bare NiSi(010), in the setting Pnma, whose b is the shortest axis, surface Ni atom (bonded to 5 Si, and to Al of the adsorbate; 0.2 Å below the adsorbate-free surface's top heavy atom) beside intact adsorbed AlMe2(OiPr), coverage 0.44 per nm²
functional: PBEsol ΔSCF on r2SCAN+rVV10 geometries
remark: its lab check passed, but had no case like this; the thin slab distorts; the surface is metastable, as it has a lower form; at best metastable, as a reacted form is lower
core-level Ni 2p3/2 binding-energy shift (relative to the substrate's own line): -0.27 eV